Computed values

Compound  Space group  System  Functional  Unit-cell edge length a [Å]  Cell parameter along the b axis [Å]  Unit cell dimension c [Å]  Doped-site bond distance d_avg, averaged over the 4 nearest neighbours [Å]  Change in average atomic volume [%]
B3PAs2  Imm2  S substituting for As, 1 in 10  r²SCAN  3.303  9.968  4.678  2.017  -1.121